MgInAlTe4 in I-4, +1% uniaxial strain along [100]; PBEsol; lowest optical phonon at the zone centre (negative if imaginary): 51.41 cm⁻¹; mean electronic relative permittivity: 8.514; long-wavelength refractive index (mean over directions): 2.918
monoclinic Li2PtO3 (lithium platinum oxide) in C2/m, No. 12, under 5 GPa pressure; r²SCAN+D3(BJ); lowest optical phonon at the zone centre (negative if imaginary): 163.0 cm⁻¹; mean electronic relative permittivity: 5.077; long-wavelength refractive index (mean over directions): 2.253
tetragonal MnNiGa intermetallic in I4mm, No. 107; PBEsol; lowest optical phonon at the zone centre (negative if imaginary): 190.6 cm⁻¹
monoclinic PbCdSn2Te4 (lead cadmium tin telluride) in P2/m, No. 10, -2.4% [001] uniaxial strain, lateral dimensions fixed; r2SCAN; lowest optical phonon at the zone centre (negative if imaginary): 19.57 cm⁻¹